First-principles data

Formula  Space group  Case  experiment  Theory  Remark  Electron effective mass [m0]
rutile-type O₂Si  -  -  O2Si (amorphous): electron mass 0.5 m_e (film, tunnelling effective mass, thermally grown thin oxide, Fowler-Nordheim tunnelling)  DFT-PBEsol  -  0.43
ScPb2BiO6  Fm-3m  -  -  DFT-PBEsol  -  0.41
ordered Si₂.₇₅Ge₀.₂₅N₄  P1  -  -  DFT-r2SCAN  -  0.61
BiScSeTe₂  R3m  -  -  DFT (LDA)  doubtful: the gap is so narrow that the bands may be inverted  0.63
BaHfO₆PbSr  Pmm2  -  -  DFT-r2SCAN  doubtful  0.30
Na3AlP2  C2/c  -3% biaxial strain in the (001) plane  -  DFT-PBEsol  doubtful: it relaxed to a cell whose proportions differ from the given one's by over 8%  0.49
AgH4InO4  P2/m  -  -  DFT (LDA)  doubtful: the gap is so narrow that the bands may be inverted  0.35
NaLiGa2Se4  C2221  +0.5% uniaxial strain along [010]  -  r2SCAN+D3(BJ)-ATM  -  0.29